Crystal & Space group & Theory & Ideal switching field [MV/cm] \\
\hline
LiNbO3-type MgTiO3 & R3c & a switching path (energies and Berry phases in r2SCAN+U) & 23.8 \\
Sn5P12S5 & Pm & a switching path (energies and Berry phases in r2SCAN+rVV10) & 12.5 \\